First-principles data

When Ca3YPt4Cd2 intermetallic [C2] is calculated with hybrid DFT (HSE06), the D(E) averaged from about 0.4 eV below to about 0.4 eV above EF is 0.353 states/eV per atom and the E_mix (ref. Ca2Pt2Cd and Y2Pt2Cd, both Immm) is 0.018 meV/atom.

We ran DFT (r2SCAN) on NbVNi2 [Imma] and found that its D(E) averaged from about 0.4 eV below to about 0.4 eV above EF is 0.790 states/eV per atom, its highest Gamma-point phonon wavenumber of the calculated cell is 280.2 cm-1 and its E_mix (ref. NbNi and VNi, both P4/nmm) is 38.35 meV/atom.

We ran vdW-DF3-opt2 on Ta2AgBr12 [P-1] and found that its D(E) averaged from about 0.4 eV below to about 0.4 eV above EF is 0.367 states/eV per atom.

We ran hybrid DFT (HSE06) on LaTi2CoIr intermetallic [Cmcm] and found that its D(E) averaged from about 0.4 eV below to about 0.4 eV above EF is 0.712 states/eV per atom, its polycrystalline shear modulus in the Voigt-Reuss-Hill approximation is 25.78 GPa, its E_Hill is 72.45 GPa, its highest Gamma-point phonon wavenumber of the calculated cell is 319.4 cm-1, its Poisson's ratio νH in the Hill approximation is 0.405 and its polycrystalline longitudinal elastic wave velocity vl is 4.314 km/s.